{"compound": "cubic BaZrO3", "space_group": "Pm-3m", "system": "+1% uniaxial strain along [111]", "method": "PBE", "energy relative to the unstrained cell [meV/atom]": 0.926, "uniaxial stress, positive in tension [GPa]": 2.114}